Calculated properties

Q: What does r²SCAN+rVV10 give for the band of the antisymmetric B-H stretch of BH2 bonded to C and Si (one mode per cell) at the reacting site after the step BH3(g) → BH2* + H* (at the two atoms of one dimer (bare Si and bare C)) on clean 2×1-reconstructed Si(001) surface (cell area 2.4 nm²) (remark: not checked against measurements; the product may have lower forms)?
A: The surface-normal component of the infrared intensity per cell is 0.0 km/mol.

Task: estimate the r²SCAN+rVV10 result for the band of the in-plane vibration of H bonded to three Mo (mixed with the up-and-down vibration of H bonded to three Mo; the higher in wavenumber of 2 such; one mode per cell) at the reacting site after the step H2S → SH* + H* (H2S dissociates at a bond to H) on half a monolayer of O in threefold-hollow sites on Mo(110), 2×1 (cell area 1.1 nm²) (remark: such values missed their lab check in r2SCAN+rVV10; the product may have lower forms).
Answer: harmonic frequency 836 cm⁻¹ and harmonic frequency with H replaced by D 592 cm⁻¹

Q: What does r2SCAN give for the F–Si complex (F(O)–Si(Y)) in C-type yttrium oxide (0 charge state, on the yttrium site with 6 oxygen neighbors between 2.25 and 2.33 Å) (remark: such values missed their lab check, which had only other elements)?
A: The initial-state ΔBE(Y 3d) vs. defect-free crystal (single atom at r = 3.3 Å from defect center) is -0.01 eV, the initial-state ΔBE(Y 3d) vs. defect-free crystal (single atom at r = 3.4 Å from defect center) is 0.05 eV, the mean initial-state Y 3d binding energy shift of 2 atoms at 3.7 Å from the defect centre, relative to the pristine crystal is 0.23 eV, the initial-state ΔBE(Y 3d) vs. defect-free crystal (single atom at r = 3.9 Å from defect center) is 0.28 eV, the initial-state ΔBE(Y 3d) vs. defect-free crystal (single atom at r = 4.2 Å from defect center) is 0.07 eV and the initial-state ΔBE(Y 3d) vs. defect-free crystal (single atom at r = 4.3 Å from defect center) is -0.02 eV.

Task: estimate the r²SCAN+rVV10 result for a shorted capacitor of polar (Pca21) ZrO2 (001) between Mo(110) electrodes (8 cation planes thick, bcc Mo strained to fit the film, abrupt single-domain model, polarization counted from cubic fluorite, polarized from bottom to top, with one O moved from the film's outermost layer into the electrode at the top interface, one per 80 Å², neutral cell) (remark: not checked against measurements).
Answer: electrons transferred from defect to bottom-electrode atoms (Bader) -0.04, Bader electron transfer from the defect to the top electrode atoms -0.15, Bader atomic charge of the relocated O -1.15 e and d_pen of the moved O past the electrode's first metal plane 1.04 angstrom

Q: What does HSE06 give for F on O's site in amorphous In-Ga-Zn oxide (In:Ga:Zn = 3:2:1) (at an O site originally bonded to Ga at 1.88 Å, Zn at 1.98 Å, In at 2.36 Å, In at 2.58 Å) (remark: a learned potential made the glass; not checked against measurements; one site in one model)?
A: The Fermi level, counted upwards from the conduction band minimum, at which the ion takes two electrons and parts into a neutral O vacancy and a distant ion (charge +1) is 0.89 eV.

Task: estimate the r²SCAN with semicore states result for a Zn atom (bonded to 4 O at 1.92 to 2.02 Å) in amorphous In-Ga-Zn oxide (In:Ga:Zn = 2:1:3) (defect-free, quenched sample 3) (remark: such values missed their lab check; a learned potential made the glass).
Answer: C_Q(⁶⁷Zn) 17.8 MHz

Q: What does harmonic transition-state theory on RPBE//rev-vdW-DF2 give for the decomposition of adsorbed Rh(CH2CHCH2)(CO)2 to adsorbed Rh(CH2CHCH2)(CO) and CO over the rhodium (211) surface with 7.5 preadsorbed CO per square nanometer (surface cell area 1.07 nm²) (remark: may be too fast, as any rise to the separated fragments isn't counted)?
A: The base-10 logarithm of the reaction probability per incident gas molecule at 300 °C, if not blocked by the layer is -21.6.

Q: What does HSE06 give for substitutional Cl at the O site in a-InGaZnO with In:Ga:Zn = 1:3:6 (former O site (originally 3 × In at 2.12/2.29/2.41 Å, 1 × Zn at 2.15 Å)) (remark: a learned potential made the glass; not checked against measurements; one site in one model; includes a lasting rearrangement of the glass)?
A: The Fermi level, counted upwards from the conduction band minimum, at which the ion takes two electrons and parts into a neutral O vacancy and a distant ion (charge +1) is 0.72 eV.

Task: estimate the r2SCAN result for an O atom (bonded to 2 In and 1 Ga; 2.58 Å from the defect) at an O vacancy (charge +2; the missing O was bonded to 2 In and 1 Ga; nearest metals In at 2.1 Å, Ga at 2.2 Å, In at 2.5 Å, In at 2.9 Å and In at 3.1 Å) in amorphous In-Ga oxide (In:Ga = 1:2) (remark: such values missed their lab check; a learned potential made the glass; includes a lasting rearrangement of the glass).
Answer: ¹⁷O quadrupolar coupling constant C_Q 4.66 MHz and η (EFG) 0.48

Task: estimate the r²SCAN+rVV10 result for a 3-atom Fe cluster on α-cristobalite SiO2(101) with 4.9 F per nm² (lowest heaped or upright form).
Answer: minimum Fe–Fe distance within the cluster 2.23 angstrom, nearest-neighbour distance to surface O 2.02 angstrom, total Bader charge of the cluster 1.02 e, Σm_Hirshfeld over the cluster atoms (spin only) 9.8 μB and E_adh, frozen free-cluster reference (positive = bound) 0.95 eV

Task: estimate the HSE06 on r²SCAN+rVV10 geometries result for anatase TiO2 with 2 Sc for Ti and 1 O vacancy in 24 formula units (lowest arrangement found, stress-free) (remark: the same calculation in r2SCAN+rVV10 missed its lab check; these methods wrongly put other TiO2 phases below rutile).
Answer: total energy referenced to the rutile polymorph -96.1 meV per formula unit

Q: What does PBE0-D3(BJ)//ωB97X-D3(BJ) give for the gas-phase ligand scrambling BH(CH3)2 + BH3 → 2 BH2CH3 (remark: not checked against measurements)?
A: The heat of reaction ΔH at 298 K is -1.5 kJ mol⁻¹.

Task: estimate the r²SCAN+rVV10 result for one CO2 molecule in amorphous GeS2 (at one cell's lowest site, centred 2.73 Å from the nearest atom of the undisturbed glass, closest contact O to S 2.97 Å) (remark: not checked against measurements; a learned potential made the glass).
Answer: E_sol (vs. free gas, < 0 if bound) -0.30 eV and E_sol(with ZPE) − E_sol(without ZPE) 0.02 eV

Q: What does rev-vdW-DF2 give for the reaction Pt(CH3)3(Cp)* → Pt(cyclo[CCHCHCHCH])(CH3)3* + H* on Si-terminated PtSi(011) (axes b < a < c) precovered with 5.7 I per nm² (surface cell area 1.58 nm²) (remark: this method missed its lab check on clean surfaces' barriers; the layer rearranges into a higher form than its reference, and a lower one may exist)?
A: The energy of the activated complex relative to the reactant in the gas phase is 1.44 eV.

Q: What does r2SCAN give for an In atom (with a share of the trapped electrons; neighbours O at 2.16, 2.30, 2.44, 2.47 and 2.56 Å; nearest metal Zn at 2.69 Å; 1.86 Å from the defect) at an O vacancy holding one H (charge -1; as H on metal; the missing O was bonded to 1 In and 2 Zn; nearest metals Zn at 1.8 Å, In at 1.9 Å, Zn at 1.9 Å, In at 3.1 Å and Ga at 3.5 Å) in In-Ga-Zn oxide (amorphous, 3:1:2 metal atomic ratio) (remark: a learned potential made the glass; it may ionize in a larger cell; metals trap two of the electrons, and in HSE06 such forms are almost never as stable as charge +1)?
A: The defect-induced increase in the s-electron population of the atom's sphere is 0.22.

Q: What does HSE06 give for the Be–vacancy complex (Be(B)–V(B)) in boron nitride (BN) (F-43m) (most stable geometry for each charge state) (remark: the spin is unsure; not checked against measurements)?
A: The algebraically smallest eigenvalue of Pij, the elastic dipole tensor, in the 0 charge state (positive if the crystal expands) is 6.7 eV, the intermediate eigenvalue of the elastic dipole tensor in charge state 0 (positive for lattice expansion) is 14.8 eV and the largest eigenvalue of the defect force-dipole tensor at charge 0 (positive when the defect expands the lattice) is 15.1 eV.

Task: estimate the transition-state theory with Eckart tunneling on r²SCAN-D4//ωB97X-D3(BJ) result for the protonolysis channel of the gas-phase Ga(CH3)3 + CH3C(O)OH reaction leading to Ga(CH3C(O)O)(CH3)2 + CH4 (remark: the same calculation in ωB97M-V missed its lab check on rates; overstated, as the saddle lies below the reactants).
Answer: log10 k_HPL at 100 °C (k in cm³/molecule/s) -9.5, log10 k_HPL at 200 °C (k in cm³/molecule/s) -9.9, log10 k_HPL at 300 °C (k in cm³/molecule/s) -10.6 and log10 k_HPL at 400 °C (k in cm³/molecule/s) -11.1

Q: What does r²SCAN+rVV10 give for the etch step (*N)(*O)2Si(NH2) + HF(g) + H2O(g) → (*N)(*O)2SiF + H2O(g) + NH3(g) (HF replacing NH2, with H2O as the proton's relay) on non-crystalline Si2N2O with functional groups at areal densities of 1.7 nm⁻² (NH2), 3.4 nm⁻² (OH) and 3.4 nm⁻² (NH) (cleavage of the 1.71 Å bond of the Si initially coordinated by O at 1.63 and 1.64 Å and N at 1.71 and 1.72 Å, cell area 1.18 nm²) (remark: this method missed its lab check on barriers; its edge-sharing tetrahedra may be unusually reactive; one patch of a glass that a learned potential made; one site of one small amorphous model; the surface is metastable, as it has a lower form)?
A: The activation energy from the adsorbed state is 0.65 eV.

Q: What does rev-vdW-DF2 give for the forward step dmap* + H2O2* → Hdmap* + OOH* on copper(111) (Hdmap: 1-dimethylamino-2-propanol, dmap: 1-dimethylamino-2-propoxide)?
A: The length of the breaking O-H bond in the transition state is 1.18 angstrom, the oxygen-hydrogen distance in the activated complex (bond being formed) is 1.25 angstrom, the modulus of the imaginary harmonic frequency of the transition structure on a rigid slab is 339 cm⁻¹, the q_Bader(ads) at the TS is -0.64 e and the zero-point vibrational energy correction to the forward reaction barrier is -0.11 eV.

Task: estimate the LAK on r²SCAN geometries result for an O atom (bonded to 2 Ga and 1 Zn; 3.20 Å from the defect) at an O vacancy (charge 0; the missing O was bonded to 3 Ga; nearest metals Ga at 1.4 Å, Ga at 2.2 Å, Ga at 2.8 Å, Zn at 3.3 Å and Ga at 3.3 Å) in gallium zinc oxide (amorphous, 2 Ga per 1 Zn) (remark: such values missed their lab check; a learned potential made the glass; the sign means little, as η is near 1).
Answer: ¹⁷O quadrupolar coupling constant C_Q 5.09 MHz

Task: estimate the r²SCAN+rVV10 result for H-terminated 4H-SiC(000-1) (one H per top C) with 1.0 H per nm² replaced by F (0.98 nm² surface cell) (remark: on the hexagonally stacked one of this polytype's two terraces; this method missed its lab check on level shifts).
Answer: vacuum-level shift ΔE_vac from the unmodified surface, with the slab-interior potential as reference 0.41 eV

Q: What does harmonic transition-state theory on rev-vdW-DF2 give for the reaction Ir(MeCp)* → Ir(cyclo[C(CH2)CHCHCHCH])* + H* on Ir(100) (remark: this method missed its lab check on barriers; the barrier may be too low, as DFT didn't follow the whole path)?
A: The log10 of the rate constant of the forward reaction in s⁻¹ at 200 °C is 6.7, the log10 of the rate constant of the forward reaction in s⁻¹ at 300 °C is 7.5 and the log10 of the rate constant of the forward reaction in s⁻¹ at 400 °C is 8.0.

Task: estimate the harmonic transition-state theory on optB88-vdW//rev-vdW-DF2 result for loss of CH3 from adsorbed Al(CH3)3, giving Al(CH3)2* and CH3*, on Al-terminated RuAl(100) already carrying 11.2 CO per nm² (surface cell area 1.07 nm²) (remark: the same calculation in rev-vdW-DF2 missed its lab check on clean surfaces' barriers; it may split as it lands; the surface itself rearranges; the layer rearranges into a higher form than its reference, and a lower one may exist; the path may rise further; only an estimate, as no saddle converged).
Answer: log10 of the rate constant of the forward reaction in s⁻¹ at 200 °C -41.4, log10 of the rate constant of the forward reaction in s⁻¹ at 300 °C -32.8 and log10 of the rate constant of the forward reaction in s⁻¹ at 400 °C -26.7

Q: What does r²SCAN + T-matrix and Boltzmann transport give for an Au atom occupying a Ga lattice site (Au(Ga)) in beta-gallium oxide (C2/m) (octahedral Ga site, neutral charge state, defect concentration 1 × 10²⁰ cm⁻³, lattice parameters b < c < a) (remark: this method missed its lab check)?
A: The lattice contribution to the thermal conductivity parallel to a at 300 K is 11.6 W/(m K), the phonon thermal conductivity in the b direction at 300 K is 17.7 W/(m K) and the κ_lat normal to the ab plane at 300 K is 14.6 W/(m K).